DFT results

Tb5Sb3 (P63/mcm) / r²SCAN+rVV10 / net magnetic moment excluding 4f moments 0.00 μB per formula unit